According to phonons alone in r2SCAN, at 300 K, Li2PdAu (Fm-3m) has an electronic mean free path ℓ at T = 300 K calculated with r²SCAN of 26.9 nm. According to Boltzmann equation in PET-MAD, on a structure that the potential relaxed and DFT didn't, copper niobium selenide (CuNbSe3) (Pnma, orthorhombic) (temperature: 300) has an average phonon thermal conductivity at 300 K from Boltzmann transport with an ML potential of 2.39 W/(m K), a lattice thermal conductivity (LTC) along the highest-LTC direction, MLFF-based BTE, 300 K of 5.29 W/(m K), a smallest principal value of the MLIP-based BTE lattice thermal conductivity tensor at 300 K of 0.63 W/(m K), a highest-to-lowest directional ratio of lattice thermal conductivity κl at 300 K obtained by solving the BTE with a machine learning potential (MLP) of 8.41, a mean lattice contribution to the thermal conductivity at 300 K with all elements monoisotopic (Boltzmann equation, machine-learnt potential) of 2.41 W/(m K) and a mean frequency-normalised phonon linewidth at 300 K from MLIP-based Boltzmann transport of 2.00 %. According to r2SCAN+U, Cs2Ni2W3O12 (C2/m) has a mean atomic volume of 15.6 Å³ per atom. Measurements on Si (Fd-3m) find a shear modulus of 63.7 GPa (300 K, sqrt(C44(C11-C12)/2) from single-crystal constants). Measurements on Si (diamond cubic, Fd-3m) find a Young's modulus of 179 GPa (298 K). According to DFT-r2SCAN, open-framework Si (Si24) (Cmcm) has a modulus of rigidity of 60 GPa and a Young's modulus of elasticity of 147 GPa. According to DFT-r2SCAN, sodium indium antimonide (NaInSb4) (Pnma, orthorhombic) has a calculated VBM–CBM gap of 0.51 eV. At the r2SCAN+D4 level, platinum thorium sulfide (Pt2ThS4) (I41/a, tetragonal) shows a magnetic moment of 0.00 μB/atom. According to DFT-HSE06, RhSCl (P63mc, hexagonal) has a calculated VBM–CBM gap of 2.48 eV. According to r2SCAN+D4, Ga4O3(AsO4)2 (P1, triclinic) has a formation energy from the elements of -1.74 eV per atom. According to r2SCAN+rVV10, sodium gallium antimonide (NaGaSb4) (Pnma, orthorhombic) has a mean atomic volume of 30.1 Å³ per atom. At the DFT-r2SCAN level, a (101) slab of aluminum telluride (Al3Te5) (P21/c, monoclinic) shows a surface energy per unit area of 0.31 J/m2. According to DFT-r2SCAN, a (10-13) slab of tungsten rhenium carbide (WRe2C2) (P63/mmc, hexagonal) has a vacuum work function of 4.78 eV. At the DFT-PBEsol level, Ta4GaC4 (I4/m) shows a modulus of rigidity of 59 GPa and a Young's modulus of elasticity of 162 GPa.